{"compound": "C14H10IN", "space_group": "Cc", "method": "r2SCAN+rVV10", "hull distance [meV/atom]": 243, "crystal binding energy relative to isolated atoms [eV atom⁻¹]": 5.24, "density ρ [g/cm^3]": 1.86, "E_form (SOC) [eV atom⁻¹]": 0.054}
{"compound": "CsK2BAs2", "space_group": "C2/c, #15", "method": "r2SCAN+rVV10 shifted to the HSE06 gap", "calculated absorption onset relative to the band gap [eV]": 0.50, "direct absorption onset at α = 10 μm⁻¹ [eV]": 2.70, "linear absorption coefficient (direct transitions, 589 nm) [per μm]": 0.00, "photovoltaic efficiency limit of a 0.5 μm film from direct optical transitions [%]": 8.4}
{"compound": "Cs2ThI8", "space_group": "C2/m, #12", "method": "r2SCAN+rVV10", "occupied I 5p band center relative to the valence band maximum [eV]": -1.55}
{"compound": "HfNbSi2P2", "space_group": "P4mm, #99", "method": "r²SCAN", "abs. cross section per particle volume (small sphere in water, 400–700 nm) [μm²/μm³]": 7.3, "abs. cross section per particle volume (small sphere in water, 700–1350 nm) [μm²/μm³]": 5.5}
{"compound": "Ag3IrI2Cl6", "space_group": "C2/m, #12", "method": "r2SCAN+rVV10", "ε1 at 633 nm": 2.3, "imaginary part of the dielectric constant at a wavelength of 633 nm": 1.4}
{"compound": "Sr2PH", "space_group": "P21/c, #14", "method": "r2SCAN shifted to the HSE06 gap", "refractive index n (λ → ∞)": 2.41, "high-frequency dielectric constant": 5.83, "real refractive index (589 nm)": 2.72, "Δn (long-wavelength limit)": 0.035, "birefringence value (Δn) at λ = 589 nm": 0.075, "direct absorption onset at α = 1 μm⁻¹ [eV]": 2.47}
{"compound": "CuIn2PS2", "space_group": "I-4m2, #119", "method": "r²SCAN", "electron effective mass in the ab plane [m0]": 0.095, "conduction-band effective mass along c [m0]": 0.070}
{"compound": "ZrPO4", "space_group": "Cm", "method": "r²SCAN", "compression modulus [GPa]": 88}
{"compound": "CaCeAg2Cl8", "space_group": "P2/m, #10", "method": "r2SCAN+rVV10", "silver electric field gradient (Vzz) [×10²¹ V/m²]": 4.33, "EFG asymmetry parameter η at the Ag site": 0.12, "calcium electric field gradient (Vzz) [×10²¹ V/m²]": -3.09, "EFG asymmetry parameter η at the Ca site": 0.43, "magnitude of CQ(Ca) [MHz]": 3.05, "highest ν_NQR(Ca) [MHz]": 0.640}
{"compound": "WMo2Te2Se4", "space_group": "P3m1, #156", "method": "r2SCAN+rVV10", "tungsten electric field gradient (Vzz) [×10²¹ V/m²]": -12.2, "EFG asymmetry parameter η at the W site": 0.00}
{"compound": "Y2Rh2In", "space_group": "Immm, #71", "method": "r²SCAN", "compression modulus [GPa]": 109}
{"compound": "La2Zn3InGa4", "space_group": "P-4m2, #115", "method": "r²SCAN", "N_4p(EF) of Ga in states/(eV·Ga atom)": 0.27}